Computed values

formula  symmetry  system  functional  result
ZrRuV  P-62m  -  PBE  calculated band-gap energy 0.00 eV
nickel monoaluminide  -  thin film exposing the (110) face, about 10 Å thick, with Fe for the outermost Al  PBEsol  work function 4.80 eV
GeN2OSi  Cm  -  PBEsol  lattice parameter a 5.636 Å; lattice parameter b 9.110 Å; cell length c 4.994 Å; density 3.749 g cm⁻³; avg. NN distance r_NN 1.712 Å; β angle of the conventional unit cell 90.50 °
MgO6Si2Zn  R3  -  PBE  electron effective mass 0.37 m_0